tetragonal Zr3Ni4Sb2As2 (#121) by r2SCAN → calculated Eg^dir 1.034 eV
orthorhombic CBr2Se4 (#33), +1.5% [010] uniaxial strain by DSH → calculated Eg^dir 3.157 eV